DFT results

DFT-PBEsol gives a (110)-oriented surface of tetragonal MoGeSi [I4mm] (9.2-Å-thick slab) an average nearest-neighbor distance of 2.553 angstrom, a height difference between the highest and lowest nuclei in the film of 7.092 angstrom and a shortest interatomic contact of 2.502 angstrom.

DFT-PBEsol predicts that a (100)-oriented surface of orthorhombic AlGaInAs₃ [Imm2] (10.3-Å-thick slab) has an average nearest-neighbor distance of 2.480 angstrom, a height difference between the highest and lowest nuclei in the film of 8.891 angstrom and a shortest interatomic contact of 2.415 angstrom.